Simulation summary

hexagonal ZrTiS₂ [No. 187]; r2SCAN; density: 5.14 g/cm³; energy above competing phases: 21 meV/atom; cohesive energy: 5.80 eV/atom; states at Fermi level: 0.10 per eV per atom
monoclinic KThF₄ [No. 6]; r2SCAN; energy of formation: -3.6 eV per atom
monoclinic HgIr₂O₆ [No. 12]; r2SCAN linear response, mean field; mean-field Néel temperature by linear response: 544 K
tetragonal CaPbF₄ [No. 123]; r2SCAN; net moment: 0.0 μB per atom
triclinic BiAu₃I₆ [No. 2]; r2SCAN+rVV10; energy of formation: -0.2 eV per atom
orthorhombic SnGeS₂ [No. 26]; optB86b-vdW; energy of formation: -0.4 eV per atom
TlAuS [Pnma]; r2SCAN+rVV10; energy of formation: -0.3 eV per atom
hexagonal Ni₂Mo₃O₈ [No. 186], compare: mixture; LDA against the same mixture; energy in LDA above the mixture of its competing phases: -11 meV per atom
PbBrF [P4/nmm]; r2SCAN; density: 7.52 g/cm³; energy above competing phases: -34 meV/atom; cohesive energy: 3.54 eV/atom
B2 HfCo [No. 221]; r2SCAN; density: 12.39 g/cm³; cohesive energy: 5.96 eV/atom; states at Fermi level: 0.38 per eV per atom
CaSc2O4 [Cmcm], gap: HSE06, wavelength: 589, thickness: 500; r2SCAN with independent particles and HSE06's gap, at 589 nm; refractive index at 589 nm, if that lies below the direct gap: 2.01; birefringence at 589 nm, if that lies below the direct gap: 0.043
Re3Te2S2Cl [P-1]; r2SCAN+rVV10; exfoliation energy: 20.4 meV/Å²